Computed values

[PBEsol ΔSCF on r²SCAN+rVV10 geometries] ZrO2(-111) (monoclinic, hydroxylated, bridging OH at 4.5 nm⁻²), surface Zr atom (bonded to 6 O, and to N of the adsorbate; 1.1 Å below the adsorbate-free surface's top heavy atom) beside intact adsorbed Hf(NMe2)4, surface coverage 0.75 nm⁻² (remark: its lab check passed, but had no case like this; a bond of the surface opens; less sure for a transition metal in a compound): Zr 3d5/2 chemical shift referenced to the substrate's own Zr 3d5/2 line = 0.21 eV